rVV10 run on PtS6SnTi (space group R3, #146) (remark: without LO-TO splitting) finished: highest phonon wavenumber at q = 0 (without LO–TO splitting) = 318 cm^-1
r²SCAN50 run on Ag2CdSSe3Sn (space group Cm, #8) finished: cell volume per atom = 26.8 A^3/atom
PET-OMat-S+D3(BJ) (machine-learned potential) run on Al2N5Sc2Y (space group R3m, #160), biaxially strained by +3% in the (0001) plane finished: strain energy per atom = 27.58 meV atom⁻¹, mean in-plane stress (negative in compression) = 13.10 GPa
rVV10 run on BrIS2V (space group P-1, #2) (remark: doubtful) finished: orientationally averaged effective hole mass (harmonic average) = 2.538 m_e
WC run on Bi2PS (space group R-3m, #166), keeping the Bi2AsS lattice finished: average DOS within approximately ±0.2 eV of the Fermi level = 0.469 states/eV per atom, mean magnitude of the group velocity on the Fermi surface = 8.412 10⁵ m/s
HSE06 run on monoclinic aluminum niobate, ε_[010] = -1.5%, uniaxial finished: computed band gap = 5.17 eV
MACE-MPA-0 (machine-learned potential) run on Na2O4Pd3 (space group Immm, #71), ε_[001] = +2%, uniaxial finished: strain energy per atom = 1.999 meV atom⁻¹, uniaxial tensile stress (negative in compression) = 2.465 GPa
MACE-MPA-0 (machine-learned potential) run on AlAsBiP (space group Cc, #9) finished: formation energy = -0.12 eV per atom